Compound, Symmetry, Method, ε∞ (r2SCAN)
AgBiS2, Fd-3m, r2SCAN, 14.68
half-Heusler TiIrSb, -, r2SCAN, 16.21
Mg7Zn2As2Te6, "P-3m1, #164", r2SCAN, 8.76
NaMoO3F, "P2_1/m, #11", r2SCAN, 3.21